{"formula": "Co2NiCuAl2In2", "sg": "No. 6", "case": "(2+2) SL", "xc": "r2SCAN", "remark": "doubtful: it includes the strain energy of another functional's geometry", "formation energy [eV per atom]": -0.17}
{"formula": "Ga4AsPSb2", "sg": "No. 12", "case": "(1+1) SL", "xc": "PBEsol", "formation energy [eV per atom]": -0.03}
{"formula": "YGe3", "sg": "Cmcm", "xc": "MACE-MPA-0 (machine-learned potential)", "formation energy [eV per atom]": -0.47}
{"formula": "Cs2SnGeCl2Br4", "sg": "No. 8", "case": "(1+1) SL", "xc": "MACE-MPA-0 (machine-learned potential)", "formation energy [eV per atom]": -1.40}
{"formula": "Sr2Au", "sg": "No. 225", "xc": "WC", "remark": "doubtful: it includes the strain energy of another functional's geometry", "formation energy [eV per atom]": -0.49}
{"formula": "NbMoW6", "sg": "No. 47", "case": "(1+1) SL", "xc": "PBEsol", "formation energy [eV per atom]": -0.04}
{"formula": "YNiCuCd", "sg": "No. 160", "xc": "r2SCAN", "formation energy [eV per atom]": -0.20}
{"formula": "Ca2Ni3CuGe2", "sg": "No. 156", "xc": "PBEsol", "formation energy [eV per atom]": -0.43}